First-principles data

MACE-MPA-0 (machine-learned potential) predicts that ZrCoNiZn (space group F-43m) has a formation energy of -0.3 eV per atom.
HSE06 predicts that the (11-20) surface of RbK2Bi (space group P-6m2) (15.4 Å film) has an ionization potential of 2.7 eV.
r2SCAN gives tetragonal Al$_3$Co$_3$Ir$_4$Pt$_2$ (space group No. 139) (remark: doubtful: it relaxed to a cell whose proportions differ from the given one's by over 8%) a formation energy of -0.5 eV per atom.
PET-OMat-S (machine-learned potential) predicts that a gallium dopant on a platinum site (4-fold site) in tetragonal IrLa$_2$Pt$_3$Si$_4$ (space group No. 115) (1 in 12) has a substitution energy of 1.2 eV.
PBEsol gives TiAl3 (space group R-3m) a density of states within about 0.4 eV of the Fermi level of 0.561 states/eV per atom.
PBE0 gives orthorhombic GaMg$_2$N$_4$P (space group No. 31) a computed widest gap near the Fermi level of 4.800 eV and a computed gap between filled and empty levels of 4.800 eV.
r2SCAN predicts that tetragonal La$_3$Mg$_4$ (101) (space group No. 139) (10.3 Å film) has a surface energy of 0.9 J/m².
r2SCAN gives an oxygen dopant on a fluorine site in rhombohedral F$_2$HLi (space group No. 166) (1 in 16) a computed widest gap near the Fermi level of 7.328 eV and a computed gap between filled and empty levels of 0.000 eV.